First-principles data

| compound | symmetry | case | theory | remark | result |
|---|---|---|---|---|---|
| loss of the hmds ligand from gas-phase AlCl2(hmds) to give AlCl2 | - | hmds: bis(trimethylsilyl)amido | ωB97M-V//ωB97X-D3(BJ) | not checked against measurements | energy required to break the bond at T = 0 K 4.94 eV |
| a single W adatom on Mo(110) with Au in a quarter of its top layer | - | - | transition-state theory on PBEsol with r2SCAN+rVV10's prefactor | not checked against measurements; the adatom is metastable, as it's lower once it enters or rearranges the surface; the added element's arrangement is assumed; the prefactor is assumed, and may be tenfold off | k_ex per path, adatom ↔ surface atom (T = 25 °C) 0.00057 s⁻¹; k_ex per path, adatom ↔ surface atom (T = 100 °C) 0.78 s⁻¹; k_ex per path, adatom ↔ surface atom (T = 250 °C) 3000 s⁻¹; k_ex per path, adatom ↔ surface atom (T = 400 °C) 280000 s⁻¹ |
| 4H-SiC | P63mc | La at the C position (La_{C}), 4H polytype, C site of h type, +2 charge state, 1 unpaired electron, La moved off the substitutional position | r2SCAN | - | on-site force constant of La along the softest direction 13.8 eV/Å²; on-site force constant of La along the intermediate principal axis 15.7 eV/Å²; on-site force constant of La along the stiffest direction 18.0 eV/Å² |
| Ru(EtCp)2 adsorbed on bare MgO(100) | - | non-dissociative adsorption, θ = 0.71 nm⁻² | r2SCAN+rVV10 | - | shortest nonbonded distance from H of the adsorbed species to Mg of the substrate surface 2.68 Å; largest Δr(Ru–C) upon adsorption 0.017 Å |
| monolayer of WS2 | - | one impact of a neutral 5 eV H atom, incident along the normal, on a line that passes 0.49 Å from S at the top and 1.42 Å from W 1.6 Å below the top, slab at 0 K, at the moment of the greatest force on the projectile | r2SCAN+rVV10 on r2SCAN geometries | not checked against measurements; one trajectory, not a mean | P.E. w.r.t. the resting slab and a non-interacting projectile 3.50 eV |
| inward diffusion of C at the Si-terminated C49-TiSi2(021) surface | - | axes a < c < b, 1.2 C atoms/nm², from its most stable site on the surface to that up to 2.37 Å deep | rev-vdW-DF2 | not checked against measurements; the real surface would probably be partly covered by its own adatoms | overall classical barrier height (ZPE excluded) 1.55 eV; ZPE correction to the activation energy -0.04 eV; preexponential factor A at 300 °C 6.8e+12 s⁻¹ |
| Si(NH2)2(OH)-NHSiH3 + H3O⁺ acid hydrolysis reaction in water (Si–N cleavage, silicon nitride cluster model) | - | extra explicit waters: 6, etchant: 1 M, mechanism: associative | ωB97M-V/SMD//B3LYP-D4 | this method missed its lab check; probably overstates the barrier, as another protonated group would leave first; ωB97M-V's Si-N barriers are far below those from measured etch rates | gas-phase ΔE_el part of the activation Gibbs energy at 25 °C 119.0 kJ mol⁻¹; continuum solvation contribution to ΔG‡ at 25 °C -41.1 kJ mol⁻¹; vibrational zero-point term in the activation Gibbs energy at T = 25 °C -11.9 kJ mol⁻¹; ΔH‡_thermal (25 °C, excl. ZPE) -3.9 kJ mol⁻¹; −TΔS contribution to ΔG‡ at 25 °C 7.8 kJ mol⁻¹ |
| single bismuth adatom on a bare InAs(110) surface | - | - | HSE06+D3(BJ)//r2SCAN+rVV10 | the same calculation in r2SCAN+rVV10 missed its lab check on metal adatoms | adatom binding energy relative to the free atom (negative = bound) -1.943 eV |